Simulation summary

EuCu5Al7 (space group Imm2) / r2SCAN meta-GGA / net moment 0.0 μB per atom
ScCo6Si4 (space group P-6m2) / r2SCAN meta-GGA / net moment 0.0 μB per atom
Cs3Cu2NpCl9 (space group C2/m) / r2SCAN+rVV10 / net moment 0.0 μB per atom
NaY2RuO6 (space group P21/c) / r2SCAN meta-GGA / net moment 0.0 μB per atom
NiNSe (space group P21/c) / r2SCAN+rVV10 / net moment 0.0 μB per atom
La3IrSb (space group Pnma) / r2SCAN+rVV10 / net moment 0.1 μB per atom
PdRhIrO6 (space group P-31c) / r2SCAN meta-GGA / net moment 0.2 μB per atom
C10H12Cl4MnN2 (space group P-1) / r2SCAN+rVV10 / net moment 0.2 μB per atom
CsNa2CeBr6 (space group R3) / r2SCAN+U / net moment 0.1 μB per atom
FeNiGaAl (space group F-43m) / r2SCAN meta-GGA / net moment 0.0 μB per atom
CoRh3Sb4 (space group Pm) / r2SCAN meta-GGA / net moment 0.0 μB per atom
CaLaMnTiO6 (space group Pc) / r2SCAN+U / net moment 0.0 μB per atom
Ra3OsO6 (space group I4/m) / r2SCAN meta-GGA / net moment 0.0 μB per atom
FeCoGa (space group P-3m1) / r2SCAN meta-GGA / net moment 1.3 μB per atom
C6H12CuN4OS2 (space group Cc) / r2SCAN+rVV10 / net moment 0.0 μB per atom
La8FeSn2 (space group C2/m) / r2SCAN meta-GGA / net moment 0.1 μB per atom